First-principles data

| Compound | Symmetry | System | Functional | Remark | Result |
|---|---|---|---|---|---|
| bixbyite indium oxide | Ia$\bar{3}$ | molybdenum incorporated on the indium sublattice (Mo$_\text{In}$), charge +1, spin 1, on the In site with 6 O at a mean 2.19 Å, about C2 symmetry, nucleus: In with 6 O at 2.11 to 2.24 Å, 3.85 Å from the atom with the most spin, mean of 2 alike | DD-PBE0 on HSE06 geometries | - | C$_{Q}$(¹¹⁵In) -139 MHz; spin density integrated over the atom's Voronoi cell 0.001 electrons |
| monoclinic ZrO2 | P21/c | Ga on Zr's site next to Nb on Zr's site, charge +1, spin 1/2, about C1 symmetry, nucleus: Zr with 7 O at 2.04 to 2.27 Å, 2.27 Å from the atom with the most spin | PBEsol on HSE06 geometries | a lower, rearranged state exists; the isotropic part is numerically unsure by about 3 MHz; the isotropic part lacks core polarization | isotropic component of the ⁹¹Zr hyperfine tensor 8.74 MHz |
| tantalum nitride (TaN) | P$\bar{6}$2m | tungsten incorporated on the tantalum sublattice (W$_\text{Ta}$), the lowest of the inequivalent sites | optB86b-vdW on r2SCAN geometries | not checked against measurements; may not be converged with the cell's size | solution energy of W relative to bulk W and bulk Ta 1.83 eV |
| In_Ga-substituted α-Ga$_{2}$O$_{3}$ (R-3c) at an In fraction of 1.56% on the Ga site, 6.5×10²⁰ cm⁻³ | - | periodic array of neutral dopants, at the undoped r2SCAN lattice, no spin-orbit coupling | LAK on r2SCAN geometries | not checked against measurements | number of free carriers per dopant atom in the host bands 0.00 |
| zinc telluride (ZnTe) | F$\bar{4}$3m | manganese at an interstitial site (Mn$_\text{i}$) | DFT-HSE06 | a lower state may be missing; this method missed its lab check | most positive stable charge state 2 e |
| silicon (Si) | Fd$\bar{3}$m | Ge interstitial at the interstitial-type Frank partial dislocation, Burgers vector 1/3⟨111⟩, line along ⟨110⟩, fault plane (111), core structure: 5/7 ring, with every atom fourfold, one defect per 15.4 Å of line | HSE06 on r2SCAN geometries | the same calculation in r2SCAN missed its lab check; the core shifts or is rebuilt, so it depends on the defects' spacing | binding energy to the dislocation (positive = attractive) for a mid-gap Fermi level, charge state 0 at the core and +2 in the bulk 2.96 eV; binding energy to the dislocation in charge state 0 (positive = attractive) 3.06 eV |
| H$_{2}$O(ads) on HfN(100) with Hf/N termination | - | - | rev-vdW-DF2 | - | ΔE$_{ZPE}$,ads 0.06 eV; net charge of the adsorbed species by Bader analysis -0.08 e; work function change upon adsorption at one adsorbate per 1.03 nm² -0.07 eV; largest harmonic frequency of the adsorbed species 3531 cm⁻¹ |
| step MoI$_{4}$* + Si* → MoI$_{3}$* + SiI* on Si-terminated Mo$_{3}$Si(110) at a pre-existing Si coverage of 8.9 per nm² | - | 1.35 nm² cell | RPBE//rev-vdW-DF2 | the clean surface's value is doubtful | ΔΔE_TS (covered − clean, each vs. gas phase) 1.58 eV |